First-principles data

Calculations on a metal with a share of the trapped electrons at interstitial H (charge -1; with two electrons trapped on metals) in amorphous oxide with a metal composition of In:Ga:Zn = 1:1:4 with LAK ΔSCF on r²SCAN geometries (remark: not checked against measurements; a learned potential made the glass; without the cell's charged background, about 0.2 eV higher per unit of positive charge; most sites may ionize in a larger cell; some sites aren't minima in HSE06; some sites include a lasting rearrangement of the glass; most sites are probably less stable than at charge +1) yield a core-level Ga 2p binding-energy shift (relative to its element's mean in the defect-free film, mean over 5 sites where that is Ga) of -0.66 eV, a core-level Ga 2p binding-energy shift (relative to its element's mean in the defect-free film, lowest of 5 sites where that is Ga) of -1.29 eV and a core-level Ga 2p binding-energy shift (relative to its element's mean in the defect-free film, highest of 5 sites where that is Ga) of -0.05 eV.

With PBEsol ΔSCF on r²SCAN geometries, we obtain for a F–Ga defect pair (F_i–Ga_Si) in 4H-SiC (P6_3mc, no. 186) (4H polytype, charge 0, on the Si site with 4 C at 1.89 to 1.90 Å, atom: Ga with 1 F at 1.83 Å, 3 C at 1.91 to 1.96 Å and 1 Si at 2.64 Å, part of the defect) (remark: such values missed their lab check, which had only other elements) a core-level Ga 2p binding-energy shift (relative to Ga on Si's site at charge -1) of 1.12 eV.

Calculations on a Ga atom (bonded to 2 O at 1.90 to 2.04 Å and 2 N at 1.92 to 1.93 Å; bonded to the added O; 0.8 Å into the GaN from the interface at the Ga face (0001) of GaN) at an N vacancy with added O (charge +1; 1.5 Å into the GaN from the interface at the Ga face (0001) of GaN) in a stack of Al2O3 on (0001) GaN with PBEsol ΔSCF on HSE06 geometries (remark: atoms' shifts narrowly missed their lab check; one small model of the interface; the glass has partly ordered) yield a core-level Ga 2p binding-energy shift (relative to the same atom without the defect) of 0.83 eV, an initial-state part of the Ga 2p shift (relative to the same atom without the defect) of 0.74 eV and a final-state (screening) part of the Ga 2p shift (relative to the same atom without the defect) of 0.09 eV.

With PBEsol ΔSCF on HSE06 geometries, we obtain for a Ga atom (bonded to 3 N at 1.90 to 1.91 Å and 1 S at 2.25 Å; bonded to the added S; 1.5 Å into the GaN from the interface at the N face (000-1) of GaN) at an N dangling bond (backed by three Ga) with S in place of the N (charge 0; 0.4 Å into the GaN from the interface at the N face (000-1) of GaN) in a stack of polar-oriented GaN with SiO2 overlayers (remark: atoms' shifts narrowly missed their lab check; one small model of the interface) a core-level Ga 2p binding-energy shift (relative to the mean line inside the GaN without the defect) of 0.05 eV, an initial-state part of the Ga 2p shift (relative to the mean line inside the GaN without the defect) of 0.11 eV and a final-state (screening) part of the Ga 2p shift (relative to the mean line inside the GaN without the defect) of -0.06 eV.